Simulation summary

According to HSE06 on r2SCAN geometries, a Ga atom (bonded to 5 O; to 4 O without the defect; 3.75 Å from the defect) at interstitial H (charge -1; as a hydroxyl; nearest metals Zn at 2.6 Å, In at 2.7 Å, In at 2.7 Å, Ga at 3.0 Å and Ga at 3.3 Å) in amorphous InGaZnO4 of low density (5.24 g/cm³) (remark: such values missed their lab check; a learned potential made the glass; metals trap two of the electrons, and in HSE06 such forms are almost never as stable as charge +1; includes a lasting rearrangement of the glass) has a NQCC C_Q for Ga-71 of 16.5 MHz.